Simulation summary

We ran r2SCAN+rVV10 on the reaction Ge2H6(g) → GeH3* + GeH3* (dissociative adsorption; the two halves go to facing atoms of two dimer rows) at whichever two nearby dimer atoms give the lowest path (bare Ge and bare Ge) on clean Ge(001)-2×1 (2.56 nm² cell) and found that its Ge-Ge distance at the transition state (a bond that the reaction forms, shorter of two) is 2.67 Å, its Ge-Ge distance at the transition state (a bond that the reaction forms, longer of two) is 3.01 Å, its Ge-Ge distance at the transition state (a bond that the reaction breaks) is 2.74 Å and its lower bound on the transition state's imaginary frequency is 99 cm-1.
We ran r2SCAN+rVV10 on the reaction GeH4(g) → GeH3* + H* (dissociative adsorption) at the two atoms of one dimer (bare Ge and bare Ge) on clean Si₀.₅Ge₀.₅(001)-(2×1) strained to Si (−2.0%) (A = 2.36 nm² per surface cell) (remark: one random arrangement of the alloy) and found that its Ge-Ge distance at the transition state (a bond that the reaction forms) is 2.88 Å, its H-Ge distance at the transition state (a bond that the reaction forms) is 1.64 Å, its Ge-H distance at the transition state (a bond that the reaction breaks) is 1.90 Å and its lower bound on the transition state's imaginary frequency is 351 cm-1.